With r2SCAN, we obtain for GeV4Te4S4 (F-43m, #216) a me* of 0.26 m₀.

Calculations on Ba4Au3In (Pmm2, #25) with r2SCAN yield a 450 nm reflectance of 32 %, a 550 nm reflectance of 45 %, a 633 nm reflectance of 54 % and a 650 nm reflectance of 55 %.

Calculations on Sc8NiGa2 (C2/m, #12) with r2SCAN yield a net spin moment of 0.00 μB/atom.

Calculations on PaOCl (C2/m, #12) with HSE06 yield a theoretical smallest valence-to-conduction band separation at the same k-point of 1.25 eV.